formula & symmetry & case & theory & result \\
\hline
rhombohedral Al$_4$Ni$_2$PtW & #160 & under uniaxial strain of +2.25% in the [11$\bar{2}$0] direction & r²SCAN & density of states within about 0.2 eV of the Fermi level 0.529 states/eV per atom; energy relative to the unstrained cell 3.431 meV/atom; uniaxial stress, positive in tension 3.739 GPa \\
cubic CrSrF$_6$ & #225 & - & PBEsol & density of states within about 0.2 eV of the Fermi level 0.971 states/eV per atom; spin polarisation near the Fermi level 100 %; shear modulus (Hill average) 19.90 GPa; Young's modulus (Hill average) 53.12 GPa; elastic constant C11 138.8 GPa; elastic constant C12 11.01 GPa \\